[DFT (LDA)] Y3SbBi2 (P-3m1, trigonal): near-Fermi-level density of states (DOS, window half-width ≈ 0.2 eV) = 0.154 states/eV per atom